Simulation summary

Task: estimate the SCAN result for FeCoNi2 in P4/mmm (+2% biaxial strain in the (001) plane, other dimensions held).
Answer: magnetic moment 1.5 μB per atom

Q: What does DD-r²SCANH give for NaSnAlF6 in P1?
A: The calculated band gap is 8.0 eV.

Q: What does DFT (LDA) give for YAsTe in P4/nmm (at a pressure of 1.5 GPa)?
A: The calculated band gap is 0.0 eV.

Q: What does DFT (LDA) give for Cu2CaCl4 in P-42m?
A: The volume is 23 Å³ per atom.

Q: What does DFT-PBEsol give for MoPt3 in Pmmn ((100) biaxial strain, ε = +0.8%)?
A: The density of states within about 0.2 eV of the Fermi level is 0.734 states/eV per atom, the energy relative to the unstrained cell is 3.246 meV/atom and the mean in-plane stress, positive in tension is 4.138 GPa.

Q: What does BEEF-vdW give for YZrSnC in P-6m2?
A: The calculated band gap is 0.0 eV.

Task: estimate the r²SCAN+D3(BJ) result for IO2F in Cc ((010) biaxial strain, ε = +2%) (remark: doubtful: it relaxed to a cell whose proportions differ from the given one's by over 8%).
Answer: calculated smallest direct gap 3.461 eV

Q: What does DFT-HSE06 give for MoInZn2 in P4/mmm (remark: doubtful)?
A: The mean Fermi velocity is 6.067 10⁵ m/s.

Q: What does DFT-PBEsol give for Nb2Co3Rh3 in Fmmm?
A: The bulk modulus is 270 GPa.

Task: estimate the DFT (LDA) result for CdZrZn2 in P4/mmm (cell parameters taken from MgZrZn2).
Answer: calculated band gap 0.0 eV

Q: What does DFT-HSE06 give for Y2RuSi in Amm2?
A: The density of states within about 0.2 eV of the Fermi level is 0.351 states/eV per atom and the mean Fermi velocity is 4.012 10⁵ m/s.

Task: estimate the DFT-HSE06 result for Pb4SnSe2Te3 in R3m ((0001) biaxial strain, ε = -4.5%).
Answer: volume 30 Å³ per atom

Task: estimate the DFT-HSE06 result for LaIrGa3 in I4mm (remark: without LO-TO splitting).
Answer: highest zone-center phonon 230 cm⁻¹

Q: What does HSEsol give for Rh2ZnAl in Fm-3m?
A: The calculated band gap is 0.0 eV.

Q: What does rVV10 give for VWSe3Te in P3m1?
A: The density of states within about 0.2 eV of the Fermi level is 0.179 states/eV per atom, the spin polarisation near the Fermi level is -46.88 %, the shear modulus (Hill average) is 25.70 GPa, the Young's modulus (Hill average) is 64.74 GPa, the elastic constant C11 is 136.5 GPa and the elastic constant C12 is 39.10 GPa.

Q: What does DFT-r2SCAN give for BaCuCrAs2 in I-4m2?
A: The density of states within about 0.4 eV of the Fermi level is 0.385 states/eV per atom, the spin polarisation near the Fermi level is 94.99 % and the largest spin moment on one atom is 3.219 μB.